First-principles data

Calculations on VTaC2 [P-6] with DFT-PBE yield an enthalpy of formation of -0.03 eV/atom.

With r²SCAN+rVV10, we obtain for TiMoSe4 [P-6m2] (remark: doubtful: it includes the strain energy of another functional's geometry) an enthalpy of formation of -0.93 eV/atom.

With PW91, we obtain for ordered Ba0.5Sr0.5ZrO3 [Pmm2] (remark: doubtful: it includes the strain energy of another functional's geometry) an enthalpy of formation of -3.34 eV/atom.

Calculations on Al3PAs2 [P3m1] with PET-OMat-S+D3(BJ) (machine-learned potential) yield an enthalpy of formation of -0.46 eV/atom.

With DFT-PBEsol, we obtain for Cu5Sn3 [P-6m2] an enthalpy of formation of 0.12 eV/atom.

With DFT-PBE, we obtain for FeAs [P63/mmc] (remark: not the ground state) an enthalpy of formation of -0.13 eV/atom. In the lab, FeAs (westerveldite, Pnma) shows a formation enthalpy of -43.51 kJ/mol (298.15 K).

With PET-OMat-S+D3(BJ) (machine-learned potential), we obtain for MgGeN2 [R-3m] an enthalpy of formation of -0.56 eV/atom.

Calculations on ordered Ga0.5Al0.5Bi [P3m1] with PBEsol+D3(BJ) yield an enthalpy of formation of 0.15 eV/atom.